[DFT-r2SCAN] tetragonal YCoAl₅ (P4/mmm): DOS within ~0.2 eV of EF = 0.254 states/eV per atom
[BLYP] tetragonal Li₂MnSnSe₄ (I-4), (001) in-plane biaxial strain of +3%: net magnetic moment μ = 0.00 μB per atom